First-principles data

compound; symmetry; system; functional; remark; ⁸⁹Y principal hyperfine coupling constant (smallest in magnitude) [MHz]; intermediate-magnitude principal value of the ⁸⁹Y hyperfine tensor [MHz]; ⁸⁹Y principal hyperfine coupling constant (largest in magnitude) [MHz]
cubic Y2O3; Ia-3, No. 206; germanium–oxygen defect pair (Ge(Y)–O(i)), charge +2, spin 1/2, on the Y site with 6 O at a mean 2.28 Å, about C1 symmetry, nucleus: Y with 6 O at 2.20 to 2.46 Å, 2.35 Å from the atom with the most spin; hybrid DFT (HSE06); the isotropic part lacks core polarization; 4.79; 4.80; 5.39